Simulation summary

Task: estimate the r2SCAN-L result for PdAl2 (Fm-3m) (-1.5% biaxial strain in the (110) plane).
Answer: average volume per atom 17 Å³/atom

Task: estimate the r2SCAN+rVV10 result for NiTa2Se6 (C2/m, #12).
Answer: DOS within ~0.2 eV of E_F 0.165 states/eV per atom

Q: What does SOGGA give for Pb5CdSe3S3 (P4/mmm, #123)?
A: The formation enthalpy is -0.5 eV atom⁻¹.

Task: estimate the BEEF-vdW result for Mg4Zn2Se5Te (P3m1, #156).
Answer: harmonic mean of the directional hole effective masses 0.511 m_e

Task: estimate the WC result for NbRuCoIr (F-43m, #216).
Answer: total magnetic moment per atom 0.5 Bohr magnetons per atom

Task: estimate the DFT-HSE06 result for TiPt6Sn (P4/mmm).
Answer: formation enthalpy -0.8 eV atom⁻¹

Q: What does MACE-MPA-0 (machine-learned potential) give for La2Sc4As2S (Cm)?
A: The formation enthalpy is -1.0 eV atom⁻¹.

Task: estimate the GAM result for Zr3Hf3GeSi2 (P-62m, #189).
Answer: average volume per atom 19 Å³/atom

Task: estimate the WC result for Al5Sb3Te3 (Pmm2, #25) (biaxially strained by +1.5% in the (001) plane).
Answer: theoretical direct gap E_g,dir 0.730 eV

Q: What does DFT-PBEsol give for Rh4NiCu5 (P3m1)?
A: The volumetric mass density is 10.58 g/cm^3, the average nearest-neighbor distance is 2.549 Å, the a-axis length is 2.608 Å, the c-axis length is 20.99 Å and the avg. NN distance at the Rh site (12 neighbors) is 2.615 Å.

Q: What does DFT-HSE06 give for Rb2CoF6 (Fm-3m, #225) (uniaxial strain ∥ [001]: -2.4%)?
A: The theoretical VBM–CBM gap is 2.5 eV.

Task: estimate the MACE-MPA-0 (machine-learned potential) result for YSc4AlN6 (P3m1).
Answer: average volume per atom 12 Å³/atom